First-principles data

At the DFT (r2SCAN) level, S at the O position (3-fold site) in a sheet of MnMoO₆Te (1 in 24) (remark: not the ground state; doubtful) shows an electron affinity χ of 4.78 eV.

At the DFT (PBEsol) level, a (010) slab of V₄Pd intermetallic (Fmmm) (4.2 Å film) shows an electron work function of 4.77 eV.

At the PBEsol+D3(BJ) level, a sheet of ordered Sn₀.₅Ge₀.₅SSe (Cm) (2 layers) (remark: doubtful: the gap is so narrow that the bands may be inverted) shows a conduction-band effective mass of 0.35 m0.

According to DFT (PBEsol), the (001) surface of Co2Pt2Ni5 (C2/m) (10.8 Å film) has an electron work function of 5.25 eV.

According to DFT (r2SCAN), hafnium silver antimonide (Hf₆AgSb₂) (P6̄2m) has a cell length a of 7.727 angstrom, a c of 3.731 angstrom, a density of 12.24 g cm⁻³, a mean nearest-neighbour distance of 2.855 angstrom and a shortest interatomic contact of 2.709 angstrom.

According to DFT (r2SCAN), S substituting for As in In4P2AsSb (I-42m) (1 in 4) has a cell length a of 6.128 angstrom, a c of 12.24 angstrom, an avg. dopant–NN distance (4 neighbors) of 2.664 angstrom and a relative change in mean atomic volume of 0.456 %.

At the DFT (r2SCAN) level, a neutral Ru vacancy defect in Sc₃RuPd₂ intermetallic (P4/mmm) (24-atom cell, from the pure elements) shows a ΔEf of 1.91 eV.

At the MS-B86bl level, a neutral Se vacancy defect (site 2 of 2) in ordered ScSe₀.₇₅S₀.₂₅ (Cmmm) (32-atom cell, from the pure elements) (remark: doubtful: it includes the strain energy of another functional's geometry) shows a ΔEf of 3.41 eV.